Simulation summary

Task: estimate the HSE06 result for monoclinic Mn2Au4Pd3 (space group C2/m) (remark: not the ground state).
Answer: net magnetic moment μ 1.04 μ_B/atom

Q: What does r2SCAN give for LaYSi2O7 (space group C2)?
A: The density ρ is 4.350 g/cm^3, the average nearest-neighbor distance ⟨dNN⟩ is 1.753 Å, the a-axis lattice constant is 7.096 Å, the unit-cell edge length b is 9.163 Å, the c is 4.734 Å and the cell angle beta (conventional cell) is 100.8 degrees.

Q: What does PBEsol give for Co substituting for Rh in Ca2Rh3Pt (space group R-3m) (1 in 12)?
A: The N(E) within ~0.4 eV of EF is 0.833 states/eV per atom, the spin polarization near EF is -14.75 %, the net spin magnetization integrated over the cell is 1.972 Bohr magnetons and the largest atomic spin magnetic moment is 1.480 Bohr magnetons.

Q: What does PET-OMat-S (machine-learned potential) give for Cu2CoGeO5 (space group C2/m)?
A: The polycrystalline shear modulus in the Voigt-Reuss-Hill approximation is 35.61 GPa, the VRH Young's modulus is 95.56 GPa, the maximum zone-centre vibrational frequency of the computational cell is 745.3 cm-1, the ν_VRH is 0.342, the polycrystalline longitudinal sound velocity is 5.394 km/s and the polycrystalline transverse sound velocity is 2.646 km/s.

Task: estimate the HSE06 result for the (001) surface of Bi2O2S (space group Pnnm) (9.5 Å film).
Answer: surface energy γ 0.61 J/m2

Q: What does HSE06+D3(BJ) give for Bi substituting for Te (next to 1 As and 2 Sb) in SbAsTe3 (space group Pnma) (1 in 24)?
A: The calculated largest Eg near the Fermi energy is 0.386 eV and the calculated energy gap between occupied and unoccupied states is 0.000 eV.

Task: estimate the rev-vdW-DF2 result for a (010) film of NbW2Mo (about 9 Å thick (on the ordered crystal's own axes), with Co for the outermost Mo).
Answer: work function 4.65 eV

Task: estimate the PBEsol result for monoclinic Ba2HfZrSn4O14 (space group C2).
Answer: calculated band gap 2.15 eV